DFT results

According to r2SCAN ΔSCF on r2SCAN+rVV10 geometries, a Zr atom (bonded to 4 N, and to N of the surface) of intact adsorbed Zr(NMe2)4 on bare TiN(100) (coverage 0.86 per nm²) (remark: not checked against measurements; less sure for a transition metal in a compound) has a core-level Zr 3d5/2 binding-energy shift (relative to Zr bonded to 4 N in gaseous Zr(NMe2)4, after adding the adsorbate-free surface's work function) of -2.05 eV, an initial-state part of the Zr 3d5/2 shift (relative to Zr bonded to 4 N in gaseous Zr(NMe2)4, after adding the adsorbate-free surface's work function) of 0.81 eV and a final-state (screening) part of the Zr 3d5/2 shift (relative to Zr bonded to 4 N in gaseous Zr(NMe2)4, after adding the adsorbate-free surface's work function) of -2.86 eV.

At the r2SCAN+rVV10 level, a Si dangling bond (backed by two N and one O) near the interface of Si2N2O on Si(001) (3.5 Å into the amorphous Si2N2O from interface 1, total charge 0, reaction: Si-H + H′2 → Si-H′ + HH′) (remark: one path at one site in one model; not checked against measurements) shows an energy of the reaction's starting structure, taking the isolated uncharged passivated site plus H₂ in vacuum as zero of 0.70 eV, a transition-state energy relative to the isolated neutral passivated site and gas-phase H₂ of 2.62 eV and a final-state energy relative to the isolated neutral passivated site and gas-phase H₂ of 0.06 eV.

At the LAK on r2SCAN geometries level, a Ga atom (bonded to 4 O; 3.26 Å from the defect) at interstitial H (charge +1; as a hydroxyl; nearest metals Ga at 2.5 Å, In at 2.6 Å, Zn at 2.7 Å, Ga at 2.9 Å and Ga at 3.3 Å) in a-InGaZnO (In:Ga:Zn = 1:3:2) (remark: such values missed their lab check; a learned potential made the glass) shows a ⁷¹Ga C_Q of 14.9 MHz.

At the B2GP-PLYP-D3(BJ)//ωB97X-D3(BJ) level, the gas-phase dissociative ionization e⁻ + P(NMe2)2 → P(NMe2)⁺ + NMe2 + 2 e⁻ (remark: not checked against measurements) shows a thermochemical threshold at 0 K of 9.53 eV.

At the DFT-r2SCAN level, amorphous InGaZnO₄ with one O atom replaced by Cl (original O coordination: 1 Ga at 1.90 Å, 1 Zn at 2.13 Å, 2 In at 2.18 and 2.25 Å, electron chemical potential at the CBM, referred to half a molecule each of Cl₂ and O₂) (remark: a learned potential made the glass; not checked against measurements; one site in one model; includes a lasting rearrangement of the glass) shows an E_form, charge state +1 of 1.32 eV.

According to optB88-vdW//rev-vdW-DF2, CO₂* on tetragonal MoSi₂(110) (Mo/Si termination) (remark: the same calculation in rev-vdW-DF2 missed its lab check) has a chemisorption or physisorption energy (negative if bound) of -0.94 eV and a formation energy referenced to gas-phase H₂O, CH₄ and H₂ of 0.93 eV.

At the rev-vdW-DF2 level, the reaction AlH2(CH2CHCH2)* → AlH(CH2CHCH2)* + H* on Al/Rh-terminated RhAl(110) (remark: this method missed its lab check) shows an intrinsic activation energy of the surface step, from the adsorbed reactant of 0.02 eV and a transition-state energy referenced to the vapour-phase reactant of -3.21 eV.

According to DFT-HSE06, a Cu interstitial defect (Cuᵢ) in corundum (aluminium oxide) (charge 0, spin 1/2, about C1 symmetry, nucleus: Cu with 6 O at 2.01 to 2.35 Å and 2 Al at 2.12 to 2.28 Å, part of the defect, 2.12 Å from the atom with the most spin) (remark: transition-metal guests' couplings missed their lab check; this charge is never the stable one) has a smallest-magnitude principal value of the ⁶³Cu hyperfine tensor of 2615 MHz, an intermediate-magnitude principal value of the ⁶³Cu hyperfine tensor of 2637 MHz, a largest-magnitude principal value of the ⁶³Cu hyperfine tensor of 2827 MHz and a core-shell contribution to the ⁶³Cu isotropic HFCC of 13.3 MHz.

According to transition-state theory on rev-vdW-DF2//r2SCAN+rVV10, the reaction SiH3CH3(g) → SiH2CH3* + H* (dissociative adsorption) at the two atoms of one dimer (bare Si and bare Si) on adsorbate-free Si(001)-2×1 with one Sn atom on the nearest crystallographically similar top site not bonded to the site (2.36 nm² supercell) (remark: r2SCAN+rVV10 missed its lab check on barriers) has a log₁₀ of the first-order rate constant for reaction from the adsorbed state, in s⁻¹, at 800 °C of 10.2 and a log₁₀ of the first-order rate constant for reaction from the adsorbed state, in s⁻¹, at 1000 °C of 10.5.

At the rev-vdW-DF2 level, the reaction Mo(CH3)F5* + H* → MoF5* + CH4* on Mo(111) (remark: this method puts whole depositions too far uphill) shows a reaction energy with each species adsorbed separately of -0.63 eV.

At the rev-vdW-DF2 level, substitutional Hf on one Al site 5.3 Å below the Al-terminated Al₃Ta(110) surface (remark: this method missed its lab check on pure metals) shows a Hf-for-Al substitution energy vs. solid hafnium and aluminum of 1.25 eV.

According to PBEsol + Boltzmann transport with a constant mean free path, Pd₂YO₄ in I4₁/a (r2SCAN-relaxed structure) (remark: not checked against measurements) has a transverse ordinary magnetoresistance Δρ/ρ_0 (three-axis mean, B × mean free path = 100 T·nm) of 1.4 %, a transverse ordinary magnetoresistance Δρ/ρ_0 (three-axis mean, B × mean free path = 1000 T·nm) of 38 %, an orbital magnetoresistance with field parallel to current (average of three axes, B times mean free path = 100 T nm) of 0.80 % and an orbital magnetoresistance with field parallel to current (average of three axes, B times mean free path = 1000 T nm) of 20 %.

According to rev-vdW-DF2, solid Co(C6H10)(C5H5) (C6H10 has SMILES C=C(C)C(=C)C) (4 formula units per primitive cell of the P21/c molecular crystal) has an average Co–C bond length of 2.027 Å, an intermolecular d_min(C···H) of 2.71 Å, a closest intermolecular H···H contact of 2.20 Å, a closest intermolecular C···C contact of 3.62 Å and an intermolecular d_min(Co···C) of 4.16 Å.

At the r2SCAN+rVV10 level, layered hexagonal GaN doped with 16.7 cat% Y, held flat (zero external stress, random alloy modelled by one Ga₄₀Y₈N₄₈ SQS) shows a volume/cation of 24.01 Å³ and an axial ratio of 1.387.

At the PBEsol ΔSCF on r2SCAN+rVV10 geometries level, a C atom (in C10H24N3W; bonded to 3 H and C; one of 6 alike) of the adsorbed product of the step O-H* + W(NtBu)2(NMe2)2 → O-W(NtBu)2(NMe2)* + HNMe2 on low-cristobalite SiO₂ (101) facet terminated by single silanols at 4.9/nm² (0.61 nm⁻² coverage) (remark: its lab check passed, but had no case like this; the product may have lower forms) shows a C 1s BE (vs. E_vac of the adsorbate-free surface, one-point calibration to experiment) of 289.85 eV.

At the r2SCAN ΔSCF on r2SCAN+rVV10 geometries level, an Al atom (in C4H10Al; bonded to 2 C, and to 2 Ni of the surface) of reacted AlEt3 (split into C4H10Al (on Ni) and C2H5 (on Si)) on clean NiSi(010) slab (Miller indices referred to the Pnma cell with b shortest) (0.89 nm⁻² coverage) (remark: not checked against measurements; the thin slab distorts; the surface is metastable, as it has a lower form; other products may be lower) shows a core-level Al 2p3/2 binding-energy shift (relative to Al bonded to 3 C in gaseous AlEt3, after adding the adsorbate-free surface's work function) of -1.39 eV, an initial-state part of the Al 2p3/2 shift (relative to Al bonded to 3 C in gaseous AlEt3, after adding the adsorbate-free surface's work function) of 1.58 eV and a final-state (screening) part of the Al 2p3/2 shift (relative to Al bonded to 3 C in gaseous AlEt3, after adding the adsorbate-free surface's work function) of -2.97 eV.

At the DFT-HSE06 level, a Ru dopant on a Zn site (Ru_Zn) in zinc(II) oxide (ZnO) (+1 charge state, S = 5/2, near-C3v symmetry) shows a total oxygen spin population of 1.13 electrons, a total ruthenium spin population of 3.79 electrons and a total zinc spin population of 0.08 electrons.

According to ωB97M-V//r2SCAN+rVV10, the reaction HfBr2* + F* + SiBr4(g) → HfBr3* + SiFBr3(g) at a top Hf atom (originally bonded to 5 F and 1 O) on amorphous HfO₂ surface with an F coverage of 6.7 nm⁻² (1.19 nm² supercell) (remark: not checked against measurements; a state may be metastable; one patch of a glass that a learned potential made; the surface is metastable, as it has a lower form) has a reaction energy of the ligand's uptake of -0.29 eV.

At the LC-ωPBE-D3(BJ)/SMD//B3LYP-D4 level, the Si(OSiH₃)(GeH₃)₂-GeH₃ + H₂O₂ reaction in water (Si–Ge bond oxidation, cluster model of SiGe under native oxide) (3 additional explicit water molecules, 1 M etchant, stepwise oxidation) (remark: this method missed its lab check; ωB97M-V's barriers for Ge and SiGe are far above those from measured etch rates) shows a Gibbs free energy barrier at 25 °C (largest rise from the reactants or any preceding minimum) of 121.9 kJ/mol and a log10 of the pseudo-first-order Eyring rate constant per bond in s⁻¹ at 25 °C and 1 mol/L etchant of -8.6.

According to PBE0-D3(BJ)/SMD//B3LYP-D4 with no outer waters and a literature proton hydration energy, the aqueous equilibrium [MoO2(HPO4)(OH)(H2O)2]⁻ ⇌ [MoO2(PO4)(OH)(H2O)]²⁻ + H2O + H⁺ (ligand, in any protonation state: phosphate) (remark: the same calculation in ωB97M-V/SMD missed its lab check; the method's mean absolute error on like measurements is 4.1 log units) has an acid dissociation exponent at 25 °C of 5.7.

According to DFT-r2SCAN, a C antisite on the Si site next to a N dopant on a C site (C_Si–N_C) in 4H-carborundum in P6₃mc (4H structure, net charge +1, Cs-symmetric geometry) has an average C–C bond length over 3 bonds to the defect C of 1.533 Å, a mean N–Si distance (defect N to 3 Si neighbours) of 1.782 Å and a total magnetic moment (spin contribution) of 0 μB.

At the DFT-r2SCAN level, an O atom (bonded to 1 Ga and 2 Zn; 3.07 Å from the defect) at an O vacancy holding one H (charge +1; as H on metal; the missing O was bonded to 2 Ga and 1 Zn; nearest metals Ga at 1.8 Å, Zn at 2.0 Å, Ga at 2.5 Å, Zn at 3.1 Å and Ga at 3.3 Å) in amorphous Ga-Zn oxide (Ga:Zn = 2:1) (remark: not checked against measurements; a learned potential made the glass; without the cell's charged background, about 0.2 eV higher per unit of positive charge; with the core hole its sign may differ) shows an initial-state oxygen 1s core-electron binding energy minus its mean value in the film without defects of -0.46 eV and an initial-state contribution to the O 1s binding energy shift, referenced to the same atom with no defect present of 0.05 eV.

At the TASK level, an O vacancy near the interface of amorphous SiO2 on amorphous InGaZnO4 (6.4 Å into the amorphous InGaZnO4 from interface 1) (remark: one site in one model; a metastable level in HSE06; the same calculation in HSE06 missed its lab check) shows a (+1/0) charge transition level above the a-InGaZnO₄ VBM of 1.37 eV.

According to DFT (LDA), wurtzite GaN with B on 16.7% of the cation sites ((0001) film at +1% biaxial strain, one quasi-random Ga40B8N48 cell, single domain) (remark: the same calculation in r2SCAN+rVV10 missed its lab check; linear only in small strains; functionals disagree widely) has an effective piezoelectric coefficient d33,f of a clamped film along the film normal of 1.21 pm/V.

According to r2SCAN on r2SCAN+rVV10 geometries, a free-standing (101) film of 8 cation layers cut from polar orthorhombic (Pca21) ZrO2 (polar axis c, with 3 × (O replaced by NH) on each face per 37 Å² cell, faces named by its polarization as cut) (remark: not checked against measurements; the film left that phase as it relaxed, and what it became depends on the search; sensitive to the arrangement of H) has a vacuum level offset ΔE_vac (positive polar face minus negative polar face) of 0.00 eV.

At the DFT (LDA) level, wz-AlN:Zn,Hf with 16.7% Zn and 16.7% Hf as percentages of all cation sites ((0001) film, equibiaxial strain 0%, one SQS realization, cell contents Al₃₂Zn₈Hf₈N₄₈) (remark: not checked against measurements) shows an a lattice parameter of 3.193 Å and a unit-cell dimension along the c axis of 5.008 Å.

At the r2SCAN+rVV10 level, a wurtzite AlN (112̄0) slab model (space group P63mc, 10 cation layers, no substrate) (after adsorption of 1 HF per 27 Å² on each of the two surfaces) (remark: not checked against measurements) shows a relative polar displacement (film center/bulk, along P_bulk) of 100 %, a magnitude of the cation off-centring relative to the anions, parallel to the surface, at the centre of the film of 0.588 Å and a magnitude of the out-of-plane cation–anion polar displacement at the film center of 0.000 Å.

At the r2SCAN with HSE06 band edges level, a F dopant on a Ge site (F_Ge) in GeSi₃ in P4̄m2 (chemically ordered alloy, growth conditions giving the lowest formation energy, Δμ(F) = -4.24 eV, Δμ(Ge) = 0 eV with respect to elemental F and Ge) (remark: the defect may not keep this charge in a larger cell; not checked against measurements) shows a defect formation energy at the valence band maximum (q = -2) of 6.21 eV.

According to detailed balance with unit sticking on RPBE//rev-vdW-DF2, EtCpH adsorbed on Ni-terminated δ-Ni2Si(100) (axes b < a < c) (EtCpH: 1-ethylcyclopentadiene) (remark: the same calculation in rev-vdW-DF2 missed its lab check on binding energies) has a log10 of the rate constant for desorption in s⁻¹ at 200 °C of 11.3, a log10 of the rate constant for desorption in s⁻¹ at 300 °C of 12.6 and a log10 of the rate constant for desorption in s⁻¹ at 400 °C of 13.4.

According to ωB97M-V//r2SCAN+rVV10, the etch step (*Ge)2SiF2 + F2(g) → (*Ge)SiF3 + *GeF (F2 breaking the Si-Ge back bond; once the site has reacted with 1 F2) on Si₀.₅Ge₀.₅(100) (2×1) reconstruction with one F on each atom of the dimers (bonded neighbors of one Si in the initial state: F (1.58 Å), F (1.59 Å), Ge (2.37 Å), Ge (2.37 Å), lateral cell area 1.22 nm²) (remark: not checked against measurements; one random arrangement of the alloy) has a ΔE_rxn (separated reactants → product) of -7.15 eV and a reaction energy relative to the separated reactants, at the most favorable site found of -7.28 eV.

At the r2SCAN+rVV10 level, a single Ag adatom on bare GaN(10-10) (remark: this method missed its lab check on barriers) shows an adatom migration barrier for hopping in the most favourable direction of 0.346 eV and an E_d (hopping, second easiest direction) of 0.663 eV.

At the optB86b-vdW on r2SCAN geometries level, Sn migration by the vacancy mechanism in Ta2N in P-31m (on Ta's site, paired with a vacancy of Ta) (remark: the same calculation in r2SCAN missed its lab check) shows a Q at fixed vacancy concentration of 3.27 eV.